Simulation summary

r2SCAN molecular dynamics gives the recoil ejection of GeCl3 from the surface of chlorine-modified germanium (100) (starting surface: clean, p(2×2) asymmetric dimers, amount added: 9.4 atoms/nm²) (2.729 eV of recoil energy imparted along the outward normal to the entire GeCl3 moiety, attached via 1 Ge–Ge bond with its Ge lying 1.39 Å beneath the topmost atom, 1.28 nm² simulation cell, 0 K, single run) (remark: may be off, as the trajectory didn't conserve energy well) a largest force drawing GeCl3 back toward the surface of 1.54 eV/Å, a GeCl3 height relative to its initial position at maximum force of 0.820 angstrom, a GeCl3 exit angle relative to the normal as it clears the surface of 37 degrees, a tangential translational energy of the GeCl3 fragment as it breaks free of the surface of 0.04 eV, a kinetic part of the GeCl3 rovibrational energy at escape of 0.02 eV and a slab kinetic energy at the moment of GeCl3 escape of 0.18 eV.